First-principles data

With DFT (PBEsol), we obtain for MgYScPt2 (I-4m2) (+1.5% biaxial strain in the (001) plane, other dimensions held) a lowest zone-center optical phonon frequency (negative if imaginary) of 55.46 cm⁻¹.
Calculations on monoclinic HfGe₃O₈ (Pm) with r2SCAN50 yield a calculated smallest direct gap of 8.719 eV.
Calculations on tetragonal YbCo₂Ge₂ (ytterbium cobalt germanide) (I4/mmm) with BEEF-vdW yield a mean atomic volume of 16.0 Å3/atom.
Calculations on hexagonal Na₃Sb (P6₃/mmc) with TPSSh yield a calculated smallest direct gap of 1.052 eV. In the lab, it shows a band gap of 1.1 eV (α).